Calculated properties

At the LDA level, Al₂GaInO₆ in R3 (remark: doubtful: it includes the strain energy of another functional's geometry) shows an energy relative to the composition-weighted average of InAlO₃ and GaAlO₃ in their R32 forms of 4.004 meV atom⁻¹.